{"formula": "Li7Cr5O12", "sg": "C2/m, #12", "xc": "PBE+U", "cell volume per atom [Å³/atom]": 9.0}
{"formula": "Ca2Hg3Ge", "sg": "R-3m, #166", "xc": "SCAN", "D(E) averaged from about 0.2 eV below to about 0.2 eV above EF [states/eV per atom]": 0.413}